[r²SCAN] Sc₈Fe₂Ag (space group Imm2): ρλ along the worst axis = 84.8 ×10⁻¹⁶ Ω m²
[r²SCAN] Ca₆MgIn₅ (space group Cmmm): ρλ along the worst axis = 24.5 ×10⁻¹⁶ Ω m²
[r²SCAN] TiFeGa2 (space group P4/mmm): ρλ along the worst axis = 37.4 ×10⁻¹⁶ Ω m²
[r²SCAN] NiSi₃ (space group P2₁/m): ρλ along the worst axis = 19.3 ×10⁻¹⁶ Ω m²